Simulation summary

Within PBE, the (100) facet of CGeSi2 (space group P-4m2) (8.7 Å thick film) (remark: doubtful: it includes the strain energy of another functional's geometry) is found to have a surface energy of 0.71 J/m².
Within PW91, the (111) facet of Ir3Nb (space group Pm-3m) (9.1 Å thick film) (remark: doubtful: it includes the strain energy of another functional's geometry) is found to have a surface energy of 2.81 J/m².